First-principles data

trigonal Li3Mg5 (P3m1), same cell size and shape as Li3Ag5 | WC | electronic DOS in a window of about ±0.2 eV centered on the Fermi energy: 0.368 states/eV per atom
FeB-type titanium monosilicide (Pnma), +1.5% (001) biaxial strain | revPBE | electronic DOS in a window of about ±0.2 eV centered on the Fermi energy: 0.313 states/eV per atom
hexagonal CuCd4As3 (P-6m2) | revPBE | electronic DOS in a window of about ±0.2 eV centered on the Fermi energy: 0.333 states/eV per atom
orthorhombic BaPbNiO3 (Imm2), at 2.5 gigapascals | RPBE (remark: doubtful) | electronic DOS in a window of about ±0.2 eV centered on the Fermi energy: 0.288 states/eV per atom
rhombohedral Ti2CSi (R-3m), +0.75% (10-10) biaxial strain | RPBE | electronic DOS in a window of about ±0.2 eV centered on the Fermi energy: 0.525 states/eV per atom | average vF: 3.774 10⁵ m/s | total energy per atom referenced to zero strain: 1.630 meV/atom | mean in-plane stress (negative in compression): 2.268 GPa
tetragonal Fe4Co5Ni (P4/mmm) | DFT-r2SCAN | electronic DOS in a window of about ±0.2 eV centered on the Fermi energy: 0.515 states/eV per atom | spin polarisation near the Fermi level: -47.01 % | maximum atom-resolved spin moment: 2.996 μ_B
trigonal HfW2MoN4 (P3m1) | DFT-PBE | electronic DOS in a window of about ±0.2 eV centered on the Fermi energy: 0.353 states/eV per atom
body-centered cubic gold | DFT-r2SCAN | electronic DOS in a window of about ±0.2 eV centered on the Fermi energy: 0.272 states/eV per atom | average vF: 14.64 10⁵ m/s
Ti2CN (R-3m), on the lattice of Zr2CN | DFT (LDA) | electronic DOS in a window of about ±0.2 eV centered on the Fermi energy: 0.474 states/eV per atom | average vF: 4.432 10⁵ m/s
L12 yttrium trialuminide | SCAN | electronic DOS in a window of about ±0.2 eV centered on the Fermi energy: 0.292 states/eV per atom | average vF: 8.356 10⁵ m/s
HfZrTiSe6, ultrathin sheet, -2.4% in-plane biaxial strain | vdW-DF-cx | electronic DOS in a window of about ±0.2 eV centered on the Fermi energy: 0.189 states/eV per atom
InBeAs (P63/mmc), on the lattice of LiBeAs | DFT-PBEsol | electronic DOS in a window of about ±0.2 eV centered on the Fermi energy: 0.373 states/eV per atom
trigonal RuNiBi2 (P-3m1), +1.6% (0001) biaxial strain | DFT-r2SCAN | electronic DOS in a window of about ±0.2 eV centered on the Fermi energy: 0.698 states/eV per atom
hexagonal BaCuP (P63/mmc) | DFT-PBE | electronic DOS in a window of about ±0.2 eV centered on the Fermi energy: 0.190 states/eV per atom
monoclinic TiFeTe4 (P2/m) | DFT-PBEsol (remark: not the ground state) | electronic DOS in a window of about ±0.2 eV centered on the Fermi energy: 0.751 states/eV per atom | spin polarisation near the Fermi level: -41.22 % | maximum atom-resolved spin moment: 1.089 μ_B
hcp copper, +3% (11-20) biaxial strain | DFT-PBEsol | electronic DOS in a window of about ±0.2 eV centered on the Fermi energy: 0.326 states/eV per atom | average vF: 9.694 10⁵ m/s
orthorhombic CaZrMn2Co2 (Imm2), (001) plane strained biaxially by +2%, remaining dimensions unchanged | DFT (LDA) | electronic DOS in a window of about ±0.2 eV centered on the Fermi energy: 1.128 states/eV per atom | spin polarisation near the Fermi level: -8.38 % | maximum atom-resolved spin moment: 1.915 μ_B
Sc2YN3 (I4/mmm), -0.8% biaxial strain in the (001) plane | DFT-PBEsol | electronic DOS in a window of about ±0.2 eV centered on the Fermi energy: 0.028 states/eV per atom | total energy per atom referenced to zero strain: 2.311 meV/atom | mean in-plane stress (negative in compression): -3.621 GPa
VN (P63mc), on the lattice of AlN | DFT-PBEsol | electronic DOS in a window of about ±0.2 eV centered on the Fermi energy: 0.834 states/eV per atom | average vF: 3.139 10⁵ m/s | C11: 267.3 GPa | C12: 197.5 GPa | C13: 306.5 GPa | C33: 199.1 GPa
WGeSi (I4mm), -3% biaxial strain in the (001) plane | DFT-PBEsol | electronic DOS in a window of about ±0.2 eV centered on the Fermi energy: 0.208 states/eV per atom | average vF: 5.102 10⁵ m/s | total energy per atom referenced to zero strain: 41.39 meV/atom | mean in-plane stress (negative in compression): -16.07 GPa
rhombohedral CSi9 (R3m) | DFT-r2SCAN | electronic DOS in a window of about ±0.2 eV centered on the Fermi energy: 0.030 states/eV per atom
tetragonal aluminum antimonide (P4/mmm), same cell size and shape as GaSb | DFT (LDA) | electronic DOS in a window of about ±0.2 eV centered on the Fermi energy: 0.505 states/eV per atom
trigonal RuIr3Ni2Si3 (P3m1), -2% uniaxial strain parallel to [0001] | DFT-PBEsol | electronic DOS in a window of about ±0.2 eV centered on the Fermi energy: 0.686 states/eV per atom | total energy per atom referenced to zero strain: 2.898 meV/atom | uniaxial stress (+ tensile, − compressive): -3.045 GPa
orthorhombic Nb3V3SnGe (Pmm2) | DFT-PBE | electronic DOS in a window of about ±0.2 eV centered on the Fermi energy: 1.346 states/eV per atom